When calcium manganese nickel phosphide (CaMnNiP₂) (space group No. 119) is calculated with DFT-r2SCAN, the ρ × λ (worst axis) is 24.7 ×10⁻¹⁶ Ω m² and the current spin polarization is 73 %.
We ran r²SCAN+rVV10 on La4ZnSe3 (space group I4/mmm) and found that its theoretical bandgap energy is 0.00 eV.
We ran DFT-r2SCAN on Zr₅Ti intermetallic (space group No. 38) and found that its bulk elastic modulus is 97 GPa.
We ran DFT-r2SCAN on tungsten cobalt boride (WCo₂B₄) (space group No. 71) and found that its V/N is 8.1 A^3/atom.